{"compound": "Cs4Cu2BiAs", "space_group": "No. 38", "method": "r2SCAN + SOC", "SOC-induced valence-band spin splitting [meV]": 15, "spin-orbit-induced spin splitting in the conduction band [meV]": 0.00, "k-linear conduction-band spin-splitting coefficient [eV Å]": 0.10}
{"compound": "Na3HF2", "space_group": "No. 71", "method": "r2SCAN + SOC", "SOC-induced valence-band spin splitting [meV]": 0.00, "VB spin-splitting coefficient α [eV Å]": 0.00, "spin-orbit-induced spin splitting in the conduction band [meV]": 0.00, "k-linear conduction-band spin-splitting coefficient [eV Å]": 0.00}
{"compound": "RbNbO(AsO4)Cl", "space_group": "No. 129", "method": "r2SCAN + SOC", "SOC-induced valence-band spin splitting [meV]": 0.00, "VB spin-splitting coefficient α [eV Å]": 0.00, "spin-orbit-induced spin splitting in the conduction band [meV]": 0.00, "k-linear conduction-band spin-splitting coefficient [eV Å]": 0.00}
{"compound": "ZnSiP", "space_group": "No. 12", "method": "r2SCAN + SOC", "SOC-induced valence-band spin splitting [meV]": 0.00, "VB spin-splitting coefficient α [eV Å]": 0.00, "spin-orbit-induced spin splitting in the conduction band [meV]": 0.00, "k-linear conduction-band spin-splitting coefficient [eV Å]": 0.00}
{"compound": "AcH2F", "space_group": "No. 194", "method": "r2SCAN + SOC", "SOC-induced valence-band spin splitting [meV]": 0.00, "VB spin-splitting coefficient α [eV Å]": 0.00, "spin-orbit-induced spin splitting in the conduction band [meV]": 0.00, "k-linear conduction-band spin-splitting coefficient [eV Å]": 0.00}
{"compound": "C13H16N4O5", "space_group": "No. 9", "method": "r2SCAN + SOC", "SOC-induced valence-band spin splitting [meV]": 0.00, "spin-orbit-induced spin splitting in the conduction band [meV]": 0.00}
{"compound": "C12H22B12Cl12N4", "space_group": "No. 2", "method": "r2SCAN + SOC", "SOC-induced valence-band spin splitting [meV]": 0.00, "VB spin-splitting coefficient α [eV Å]": 0.00, "spin-orbit-induced spin splitting in the conduction band [meV]": 0.00, "k-linear conduction-band spin-splitting coefficient [eV Å]": 0.00}
{"compound": "BiMoO4F", "space_group": "No. 12", "method": "r2SCAN + SOC", "SOC-induced valence-band spin splitting [meV]": 0.00, "VB spin-splitting coefficient α [eV Å]": 0.00, "spin-orbit-induced spin splitting in the conduction band [meV]": 0.00, "k-linear conduction-band spin-splitting coefficient [eV Å]": 0.00}
{"compound": "CsZnScTe2Se", "space_group": "No. 63", "method": "r2SCAN + SOC", "SOC-induced valence-band spin splitting [meV]": 0.00, "VB spin-splitting coefficient α [eV Å]": 0.00, "spin-orbit-induced spin splitting in the conduction band [meV]": 0.00, "k-linear conduction-band spin-splitting coefficient [eV Å]": 0.00}
{"compound": "K3SrCd2Cl9", "space_group": "No. 164", "method": "r2SCAN + SOC", "SOC-induced valence-band spin splitting [meV]": 0.00, "VB spin-splitting coefficient α [eV Å]": 0.00, "spin-orbit-induced spin splitting in the conduction band [meV]": 0.00, "k-linear conduction-band spin-splitting coefficient [eV Å]": 0.00}
{"compound": "C14H15N3O5S2", "space_group": "No. 1", "method": "r2SCAN + SOC", "SOC-induced valence-band spin splitting [meV]": 0.00, "spin-orbit-induced spin splitting in the conduction band [meV]": 0.00}
{"compound": "cadmium monosulfide", "space_group": "No. 186", "method": "r2SCAN + SOC", "SOC-induced valence-band spin splitting [meV]": 0.00, "spin-orbit-induced spin splitting in the conduction band [meV]": 0.00}
{"compound": "BaAgF5", "space_group": "No. 15", "method": "r2SCAN + SOC", "SOC-induced valence-band spin splitting [meV]": 0.00, "VB spin-splitting coefficient α [eV Å]": 0.00, "spin-orbit-induced spin splitting in the conduction band [meV]": 0.00, "k-linear conduction-band spin-splitting coefficient [eV Å]": 0.00}
{"compound": "MgGeF6·6H2O", "space_group": "No. 14", "method": "r2SCAN + SOC", "SOC-induced valence-band spin splitting [meV]": 0.00, "VB spin-splitting coefficient α [eV Å]": 0.00, "spin-orbit-induced spin splitting in the conduction band [meV]": 0.00, "k-linear conduction-band spin-splitting coefficient [eV Å]": 0.00}
{"compound": "Cs2Pb3F8", "space_group": "No. 12", "method": "r2SCAN + SOC", "SOC-induced valence-band spin splitting [meV]": 0.00, "VB spin-splitting coefficient α [eV Å]": 0.00, "spin-orbit-induced spin splitting in the conduction band [meV]": 0.00, "k-linear conduction-band spin-splitting coefficient [eV Å]": 0.00}
{"compound": "K2Mg3SiAs4", "space_group": "No. 21", "method": "r2SCAN + SOC", "SOC-induced valence-band spin splitting [meV]": 25, "spin-orbit-induced spin splitting in the conduction band [meV]": 3}
{"compound": "C13H15N3O2", "space_group": "P21/m", "method": "r2SCAN + SOC", "SOC-induced valence-band spin splitting [meV]": 0.00, "VB spin-splitting coefficient α [eV Å]": 0.00, "spin-orbit-induced spin splitting in the conduction band [meV]": 0.00, "k-linear conduction-band spin-splitting coefficient [eV Å]": 0.00}
{"compound": "Na2CoCuH6", "space_group": "No. 164", "method": "r2SCAN + SOC", "SOC-induced valence-band spin splitting [meV]": 0.00, "VB spin-splitting coefficient α [eV Å]": 0.00, "spin-orbit-induced spin splitting in the conduction band [meV]": 0.00, "k-linear conduction-band spin-splitting coefficient [eV Å]": 0.00}
{"compound": "CsBaNbSe4", "space_group": "No. 11", "method": "r2SCAN + SOC", "SOC-induced valence-band spin splitting [meV]": 0.00, "VB spin-splitting coefficient α [eV Å]": 0.00, "spin-orbit-induced spin splitting in the conduction band [meV]": 0.00, "k-linear conduction-band spin-splitting coefficient [eV Å]": 0.00}
{"compound": "MgPt(BO3)2", "space_group": "R-3", "method": "r2SCAN + SOC", "SOC-induced valence-band spin splitting [meV]": 0.00, "VB spin-splitting coefficient α [eV Å]": 0.00, "spin-orbit-induced spin splitting in the conduction band [meV]": 0.00, "k-linear conduction-band spin-splitting coefficient [eV Å]": 0.00}
{"compound": "TlAsO2", "space_group": "Cc", "method": "r2SCAN + SOC", "SOC-induced valence-band spin splitting [meV]": 7, "VB spin-splitting coefficient α [eV Å]": 0.08, "spin-orbit-induced spin splitting in the conduction band [meV]": 13, "k-linear conduction-band spin-splitting coefficient [eV Å]": 0.36}
{"compound": "Tl2TiF6", "space_group": "No. 164", "method": "r2SCAN + SOC", "SOC-induced valence-band spin splitting [meV]": 0.00, "VB spin-splitting coefficient α [eV Å]": 0.00, "spin-orbit-induced spin splitting in the conduction band [meV]": 0.00, "k-linear conduction-band spin-splitting coefficient [eV Å]": 0.00}
{"compound": "KBe2GaF8", "space_group": "No. 12", "method": "r2SCAN + SOC", "SOC-induced valence-band spin splitting [meV]": 0.00, "VB spin-splitting coefficient α [eV Å]": 0.00, "spin-orbit-induced spin splitting in the conduction band [meV]": 0.00, "k-linear conduction-band spin-splitting coefficient [eV Å]": 0.00}
{"compound": "Ba2InF7", "space_group": "No. 14", "method": "r2SCAN + SOC", "SOC-induced valence-band spin splitting [meV]": 0.00, "VB spin-splitting coefficient α [eV Å]": 0.00, "spin-orbit-induced spin splitting in the conduction band [meV]": 0.00, "k-linear conduction-band spin-splitting coefficient [eV Å]": 0.00}
{"compound": "SrPtCl6", "space_group": "No. 166", "method": "r2SCAN + SOC", "SOC-induced valence-band spin splitting [meV]": 0.00, "VB spin-splitting coefficient α [eV Å]": 0.00, "spin-orbit-induced spin splitting in the conduction band [meV]": 0.00, "k-linear conduction-band spin-splitting coefficient [eV Å]": 0.00}
{"compound": "Ba2As2O7", "space_group": "P-1", "method": "r2SCAN + SOC", "SOC-induced valence-band spin splitting [meV]": 0.00, "VB spin-splitting coefficient α [eV Å]": 0.00, "spin-orbit-induced spin splitting in the conduction band [meV]": 0.00, "k-linear conduction-band spin-splitting coefficient [eV Å]": 0.00}
{"compound": "C13H15ClN2O6", "space_group": "No. 4", "method": "r2SCAN + SOC", "SOC-induced valence-band spin splitting [meV]": 0.00, "spin-orbit-induced spin splitting in the conduction band [meV]": 0.00}
{"compound": "Ra2InO3Cl", "space_group": "No. 129", "method": "r2SCAN + SOC", "SOC-induced valence-band spin splitting [meV]": 0.00, "VB spin-splitting coefficient α [eV Å]": 0.00, "spin-orbit-induced spin splitting in the conduction band [meV]": 0.00, "k-linear conduction-band spin-splitting coefficient [eV Å]": 0.00}
{"compound": "RbCO2N4", "space_group": "No. 15", "method": "r2SCAN + SOC", "SOC-induced valence-band spin splitting [meV]": 0.00, "VB spin-splitting coefficient α [eV Å]": 0.00, "spin-orbit-induced spin splitting in the conduction band [meV]": 0.00, "k-linear conduction-band spin-splitting coefficient [eV Å]": 0.00}
{"compound": "ordered ZnBr1.5Cl0.5", "space_group": "No. 25", "method": "r2SCAN + SOC", "SOC-induced valence-band spin splitting [meV]": 0.00, "VB spin-splitting coefficient α [eV Å]": 0.06, "spin-orbit-induced spin splitting in the conduction band [meV]": 0.00, "k-linear conduction-band spin-splitting coefficient [eV Å]": 0.06}
{"compound": "Na3HBrCl", "space_group": "No. 11", "method": "r2SCAN + SOC", "SOC-induced valence-band spin splitting [meV]": 0.00, "VB spin-splitting coefficient α [eV Å]": 0.00, "spin-orbit-induced spin splitting in the conduction band [meV]": 0.00, "k-linear conduction-band spin-splitting coefficient [eV Å]": 0.00}
{"compound": "C9H13N5O6", "space_group": "No. 2", "method": "r2SCAN + SOC", "SOC-induced valence-band spin splitting [meV]": 0.00, "VB spin-splitting coefficient α [eV Å]": 0.00, "spin-orbit-induced spin splitting in the conduction band [meV]": 0.00, "k-linear conduction-band spin-splitting coefficient [eV Å]": 0.00}